Simulation summary

## Al₆NiCu₃ (Amm2)
rev-vdW-DF2 results
remark: doubtful: it includes the strain energy of another functional's geometry
energy of mixing ΔE_mix (reference states: Ni₂Al₃ and Cu₂Al₃, both in space group I4/mmm): 16.00 meV atom⁻¹